Computed values

CsKO (F-43m) / LDA / cell volume per atom: 24 Å^3/atom
PtCu2 (I4/mmm), (0 0 1) slab, 4.9 Å thin film / GGA-PBEsol / γ_surf: 1.9 J/m²
CdBe4S3Se2 (R3m), neutral Be-on-S antisite (site 1 of 3), 40-atom cell / B3LYP / calculated largest energy gap near the Fermi level: 1.336 eV / calculated E_LUMO − E_HOMO: 1.336 eV / maximum local spin moment: 0.433 μB
ordered GaTe0.5Se0.5 (P-6m2), Va_Ga (q = 0) center (next to 1 Ga and 3 Te), 32-atom cell, μ_i = μ_i(pure element) / PBE+D3(BJ) / E_form: 1.7 eV
argutite (germanium oxide), B_Ge center, substituted fraction x = 1/8 / HSE06 / calculated largest energy gap near the Fermi level: 2.880 eV / calculated E_LUMO − E_HOMO: 0.000 eV / total spin magnetic moment of the cell: 0.996 μB / maximum local spin moment: 0.271 μB [experiment: undoped GeO2 (rutile, P42/mnm): band gap = 4.6 eV]
TaWS4 (P-6m2) / PBE+D3(BJ) (remark: doubtful) / electronic density of states near the Fermi level (within about 0.4 eV): 0.332 states/eV per atom
YCI, N_C center in a sheet, 25% N-doped / LDA / electronic density of states near the Fermi level (within about 0.4 eV): 0.180 states/eV per atom
ordered Hf0.5Zr0.5O2 (P-4m2), Va_O (q = 0) center (next to 2 Zr), 24-atom supercell / HSE06@PBE / calculated largest energy gap near the Fermi level: 3.701 eV / calculated E_LUMO − E_HOMO: 2.071 eV